Computed values

According to r2SCAN+rVV10, AlKP2S6 (Fdd2, #43) has a 3p orbital population per K atom (occupied states) of 6.0, a centroid of the occupied K 3p PDOS (E_VBM = 0) of -12.37 eV, a 3p orbital population per Al atom (occupied states) of 1.7, a 3p orbital population per P atom (occupied states) of 2.9, a 3p orbital population per S atom (occupied states) of 4.6 and a centroid of the occupied S 3p PDOS (E_VBM = 0) of -2.14 eV.